Calculated properties

r²SCAN+rVV10 run on Pb2(IO3)F3 (space group C2/m) finished: mass per unit volume = 6.86 g/cm³, E_coh = 3.67 eV/atom